Simulation summary

PBEsol predicts that fcc Ga has a computed band-gap energy of 0.00 eV. Experimentally, Ga (Cmce) has a band gap of 0 eV (a metal, no gap).